Simulation summary

Calculations on a Rh_Mg center in ordered Mg0.5Zn0.5Se (space group P-4m2) (chemically ordered alloy) with DD-RSH-CAM yield a distance from the Rh atom to its nearest neighbour, Se (charge +2) of 2.37 Å, a displacement of the Rh atom from the lattice site (charge +2) of 0.02 Å, a distance from the Rh atom to its nearest neighbour, Se (charge +1) of 2.43 Å, a displacement of the Rh atom from the lattice site (charge +1) of 0.02 Å, a distance from the Rh atom to its nearest neighbour, Se (charge 0) of 2.52 Å and a displacement of the Rh atom from the lattice site (charge 0) of 0.01 Å.